When Cs2PbCl6 (space group Fm-3m, cubic) is calculated with r2SCAN+rVV10, the mean phonon frequency (Cs) is 55 cm-1, the mean phonon frequency (Pb) is 104 cm-1 and the mean phonon frequency (Cl) is 152 cm-1.
We ran r2SCAN meta-GGA on Ca2Ga2O5 (space group Ima2, orthorhombic) and found that its rms displacement at 298 K (O, a) is 0.082 Å, its rms displacement at 298 K (O, b) is 0.080 Å and its rms displacement at 298 K (O, c) is 0.090 Å.